Calculated properties

bare GaAs(110), surface As atom (bonded to 3 Ga, and to Ga of the adsorbate; 0.2 Å below the adsorbate-free surface's top heavy atom) beside reacted GaMe3 (split into C2H6Ga (on As) and CH3 (on Ga)), coverage 0.74 per nm²
functional: HSE06 ΔSCF on r2SCAN+rVV10 geometries
remark: its lab check passed, but had no case like this; other products may be lower
As 3d5/2 chemical shift referenced to the substrate's own As 3d5/2 line: 0.19 eV